Calculated properties

According to r2SCAN+rVV10, SbPO₄ (P2₁/m) has an energy above the hull (EAH) of 0.0 meV atom⁻¹, a cohesive energy Ec of 5.02 eV per atom, a density of 4.46 g cm⁻³ and a ΔEf with SOC of -2.060 eV per atom. In experiments on it, the density is 4.45 g/cm³ (X-ray density).
According to r2SCAN with HSE06 band edges, Si_{Ga} in GaAl₇O₁₂ (R3̄) (at the chemical potential limit most favorable to the defect) has a defect formation energy ΔHD,q (q = +1, EF = EV) of -2.90 eV and a defect formation energy ΔHD,q (q = -1, EF = EV) of 10.30 eV.
At the r²SCAN level, the Mn–Ti exchange defect in TiMn₂P₁₂ (C2/c) (charge: 0) shows a formation energy of a close antisite pair of 2.52 eV.
According to DD-RSH-CAM, Mg_{Al} in beta-Al₂TiO₅ (Cmcm) has a (0/-) charge transition level above the VBM of 1.89 eV and a (0/-) charge transition level below the CBM of 4.70 eV.